Calculated properties

## Al3Os2 (I4/mmm, tetragonal), disorder due to antisite defects, long-range order parameter 0.00, where 1 is ordered and 0 random, begun with parallel moments
DFT-PBEsol results
remark: the lattice partly rebuilt itself on relaxing; a cell changed shape, which a film might not allow
minimum Os–Os nearest-neighbor distance: 2.46 Å
minimum Os–Al nearest-neighbor distance: 2.39 Å
minimum Al–Al nearest-neighbor distance: 2.42 Å